Calculations on the reaction 1/2 O2(g) → O(surface) on C54-type TiSi₂(001), clean and reconstructed, after O adsorption at 7.7 nm⁻² (1.57 nm² cell) with r2SCAN+rVV10 (remark: not checked against measurements; a rebuilt layer, which a real surface needn't reach) yield a mean differential reaction energy over the range from zero to this coverage of -4.23 eV and a mean energy change of the reaction on going from 5.1 nm⁻² to this coverage of -4.22 eV.
Calculations on the reaction H(surface) + 1/2 Br2(g) → Br(surface) + 1/2 H2(g) on 4H-SiC(000-1), with one H on each top C atom, after replacing 3.1 H per nm² by Br (0.98 nm² cell) with r2SCAN+rVV10 (remark: this method missed its lab check on metals; on the hexagonally stacked one of this polytype's two terraces) yield a mean differential reaction energy over the range from zero to this coverage of -0.02 eV.
With r2SCAN+rVV10, we obtain for the reaction O(surface) + 2 HCl(g) → 2 Cl(surface) + H2O(g) on Cu₂O(111), starting from the clean surface, with 7.3 O per nm² each exchanged for 2 Cl (1.24 nm² cell) (remark: not checked against measurements; a rebuilt layer, which a real surface needn't reach) a mean differential reaction energy over the range from zero to this coverage of -1.96 eV and a mean energy change of the reaction on going from 4.8 nm⁻² to this coverage of -1.22 eV.
Calculations on the reaction OH(surface) + HBr(g) → Br(surface) + H2O(g) on GaN(0001), with OH on three in four of the top Ga atoms and H2O on the rest, after replacing 5.7 OH per nm² by Br (1.05 nm² cell) with HSE06//r2SCAN+rVV10 (remark: not checked against measurements; a rebuilt layer, which a real surface needn't reach; the polar slab has an unscreened field; the starting surface has a lower form) yield a mean differential reaction energy over the range from zero to this coverage of -0.65 eV and a mean energy change of the reaction on going from 2.9 nm⁻² to this coverage of -0.58 eV.